compound; symmetry; theory; formation energy [eV/atom]
NiAu₂As₂; P2₁/c, monoclinic; r2SCAN+rVV10; -0.1
Al₂C; P2₁/c, monoclinic; r2SCAN; -0.1